Calculated properties

Compound & Space group & Case & Method & Remark & Highest phonon wavenumber at q = 0 (without LO–TO splitting) [cm^-1] \\
\hline
Be3Hg2Zn3S8 & P3m1 & - & PET-OMat-S (machine-learned potential) & without LO-TO splitting & 606 \\
CoAgCu2Al6 & P3m1 & - & GGA-PBEsol & without LO-TO splitting & 370 \\
Ba3Cu2O5 & Immm & - & CHGNet 0.3.0 (machine-learned potential) & without LO-TO splitting & 432 \\
KrF3 & P21/c & - & PET-MAD-S 1.6+D3(BJ) (machine-learned potential) & doubtful: it relaxed to a cell whose proportions differ from the given one's by over 8%; without LO-TO splitting & 608 \\
Sr2PtAuIn12 & I4/mmm & - & PET-OMAD-S (machine-learned potential) & without LO-TO splitting & 183 \\
V2WRe2 & R-3m & - & PET-OMat-S (machine-learned potential) & without LO-TO splitting & 279 \\
SnMgSSe & - & 2D sheet & GGA-PBEsol & without LO-TO splitting & 446 \\
USeAs & P4/nmm & - & GGA-PBEsol & without LO-TO splitting & 199 \\